r²SCAN run on CuMgPS4 (I-4) finished: bulk modulus B0 = 45 GPa
r2SCAN0 run on Al8OsW11O48 (P1) finished: calculated minimum direct band gap = 3.48 eV, calculated band gap with SOC = 3.47 eV, crystallographic density Dx = 5.20 g/cm^3, E_hull (compound itself excluded from the hull) = 38 meV per atom
HSE run on calcium pyroarsenate (Pnma) finished: calculated band-gap energy = 5.7 eV
r2SCAN+rVV10 run on cadmium tin arsenide (CdSn2As2) (R-3m), (01-15) slab finished: vacuum work function = 4.2 eV
GGA-PBEsol run on ordered Y5GaTe0.5S3.5 (Pm) finished: net magnetic moment μ = 0.0 μ_B/atom
r2SCAN+rVV10 run on tetragonal perovskite potassium niobium oxide finished: net magnetic moment μ = 0.0 μ_B/atom
DD-RSH-CAM with spin-orbit coupling run on potassium scandium selenide (KScSe2) (R-3m) finished: calculated DD-RSH-CAM minimum direct gap minus fundamental gap = 0.95 eV
HISS run on BeIn2SiO6 (P21/c) finished: calculated bandgap energy Eg from HISS = 5.21 eV, calculated HISS minimum direct gap minus fundamental gap = 0.00 eV